{"compound": "LuLaO₃", "space_group": "P3m1", "method": "r2SCAN", "lattice parameter a [angstrom]": 3.766, "unit cell dimension c [angstrom]": 5.945, "ρ [g/cc]": 8.229, "average nearest-neighbour interatomic distance [angstrom]": 2.289, "shortest interatomic distance d_min [angstrom]": 2.164}
{"compound": "chalcopyrite CuInSe2", "space_group": "I-42d", "system": "Pd substituting for In, 1 in 8", "method": "r2SCAN+D3(BJ)-ATM", "calculated highest occupied to lowest unoccupied eigenvalue gap [eV]": 0.000}
{"compound": "L12 CuAu₃", "system": "W substituting for Au, site fraction 1/24", "method": "PBEsol", "substitution energy [eV]": 2.1}
{"compound": "In2Al3Sb5", "space_group": "Imm2", "system": "(010) surface, 11.1 Å film", "method": "HSE06", "average nearest-neighbour interatomic distance [angstrom]": 2.707, "extent of the slab's atomic coordinates along the surface normal [angstrom]": 9.301, "shortest interatomic distance d_min [angstrom]": 2.682}
{"compound": "Al₂Au₃", "space_group": "Pnma", "method": "r2SCAN+D4", "enthalpy of formation [eV per atom]": -0.3}
{"compound": "MgFeBi2O6", "space_group": "R3", "system": "Sc substituting for Mg, 1 in 4", "method": "r2SCAN", "lattice parameter a [angstrom]": 5.595, "unit cell dimension c [angstrom]": 13.84, "mean dopant–neighbour distance over the 6 closest atoms [angstrom]": 2.084, "relative change in volume per atom [%]": 1.972}
{"compound": "β-H₂CoO₂", "system": "freestanding sheet, 2 ML", "method": "rMGGAC", "spin polarization P close to the Fermi level [%]": -100, "largest on-site spin moment [Bohr magnetons]": 2.768}
{"compound": "MoWSeTe₃", "space_group": "Pmm2", "system": "Sb substituting for Te (site 1 of 3), site fraction 1/12", "method": "SevenNet-0 (machine-learned potential)", "remark": "doubtful: it includes the strain energy of another functional's geometry", "substitution energy [eV]": 0.5}